Calculated properties

L21 AgAuZn2; DFT (r2SCAN); electronic density of states N(EF) with SO coupling 0.23 per eV per atom
HfTiAs (hafnium titanium arsenide) in P4/nmm, No. 129; DFT (r2SCAN); electronic density of states N(EF) with SO coupling 0.49 per eV per atom
Sr2IrZn7 intermetallic in P-4m2, No. 115; DFT (r2SCAN); electronic density of states N(EF) with SO coupling 0.51 per eV per atom
Sr2Pd3Ga4Sn intermetallic in P-4m2, No. 115; DFT (r2SCAN); electronic density of states N(EF) with SO coupling 0.49 per eV per atom
Sr2Pd3SnAs4 in P-4m2; DFT (r2SCAN); electronic density of states N(EF) with SO coupling 0.35 per eV per atom
half-Heusler MgAuSn in F-43m; DFT (r2SCAN); electronic density of states N(EF) with SO coupling 0.32 per eV per atom
Co7Ir3 intermetallic in Amm2, No. 38; DFT (r2SCAN); electronic density of states N(EF) with SO coupling 0.95 per eV per atom; E_coh (SOC) 5.11 eV per atom
Ir2FeGa intermetallic in I4/mmm, No. 139; DFT (r2SCAN); electronic density of states N(EF) with SO coupling 0.41 per eV per atom